Computed values

Li5AuO4 (C2/m), P substituting for O, 1 in 16 by HSE06 => a-axis length 4.782 Å, unit-cell parameter b 9.596 Å, c 4.763 Å, mean dopant–neighbour distance over the 6 closest atoms 2.359 Å, relative change in volume per atom 5.894 %
ordered GaSe0.5S0.5 (R3m, no. 160) by r²SCAN+D3(BJ) => a-axis length 3.667 Å, c 23.64 Å, mass per unit volume 4.533 g/cm^3, ⟨dNN⟩ 2.392 Å, mean spacing of neighbouring layers 7.878 Å
Y4Zn3Sn (R-3m, no. 166), Cd_Sn defect, Cd doping level: 25% by r2SCAN => a-axis length 5.102 Å, c 25.16 Å, mean dopant–neighbour distance over the 8 closest atoms 3.174 Å, relative change in volume per atom -0.066 %
Sc6IrSe2 (P-62m) by r2SCAN => a-axis length 7.469 Å, c 3.758 Å, mass per unit volume 5.669 g/cm^3, ⟨dNN⟩ 2.800 Å, mean separation ⟨d⟩ between selenium and its 9 closest neighbors 2.924 Å